Calculated properties

PBEsol predicts that the (110) surface of HfTiSi4 (F222) (4.2 Å film) has an average distance from each atom to its closest neighbor of 2.456 Å, a z_max − z_min of the slab's atomic positions of 3.034 Å and a closest atom–atom distance of 2.390 Å.

LDA predicts that a (110)-cut slab of CoFe (~12 Å thick, outermost Fe replaced by Pt) has an average distance from each atom to its closest neighbor of 2.365 Å, a thickness d from the bottommost to the topmost atom of 10.31 Å and a nearest-neighbor distance between a substituted site and the rest of the film of 2.425 Å.

PBE predicts that the (110) CsTlClBr surface (P4mm) (13.7 Å thick film) has an average distance from each atom to its closest neighbor of 3.136 Å, a z_max − z_min of the slab's atomic positions of 10.50 Å and a closest atom–atom distance of 2.904 Å.

PBEsol gives the (100) HfVO₄ surface (P4̄2₁m) (4.7 Å thick film) an average distance from each atom to its closest neighbor of 1.832 Å, a z_max − z_min of the slab's atomic positions of 4.333 Å and a closest atom–atom distance of 1.768 Å.

r2SCAN gives the (010) In₂GaAlP₄ surface (Cm) (4.0 Å thick film) an average distance from each atom to its closest neighbor of 2.344 Å, a z_max − z_min of the slab's atomic positions of 2.669 Å and a closest atom–atom distance of 2.282 Å.

PBE+D3(BJ) predicts that an isolated sheet of SnCuO₂ (P4mm) (2L) has an average distance from each atom to its closest neighbor of 2.025 Å, a thickness d from the bottommost to the topmost atom of 5.893 Å and an average interlayer spacing of 4.340 Å.

PBEsol gives the (110) Li₂AgIn surface (F4̄3m) (4.6 Å thick film) an average distance from each atom to its closest neighbor of 2.714 Å, a z_max − z_min of the slab's atomic positions of 2.862 Å and a closest atom–atom distance of 2.687 Å.

PBE predicts that a sheet of TaW3S8 has an average distance from each atom to its closest neighbor of 2.428 Å, a thickness d from the bottommost to the topmost atom of 3.126 Å, a lattice parameter along the a axis of 6.475 Å, a mean nearest-neighbour (NN) distance of tantalum for a coordination number of 6 of 2.457 Å and a mean nearest-neighbour (NN) distance of tungsten for a coordination number of 6 of 2.426 Å.